| crystal | space group | case | method | remark | result |
|---|---|---|---|---|---|
| C₃Hf₅Sn₂ | C2/m | N-for-C substitution (NC) (site 2 of 2), site fraction 1/9 | PBEsol | - | N(E) within ~0.4 eV of EF 0.304 states/eV per atom |
| Heusler Cu₂InTi | - | neutral Ti antisite on the In site (TiIn), supercell size: 32 atoms, reference: pure elements | MS0 | doubtful: it includes the strain energy of another functional's geometry | defect formation energy 0.53 eV |